Simulation summary

| Compound | Space group | System | Functional | Result |
|---|---|---|---|---|
| VTl2F4 | I4/mmm | -3% biaxial strain in (110), no Poisson relaxation | DFT-r2SCAN | net magnetic moment 0.4 μB per atom |
| SrAuAs | P-6m2 | at 0.5 GPa | PET-MAD-S 1.6 (machine-learned potential) | volume 25 Å³ per atom |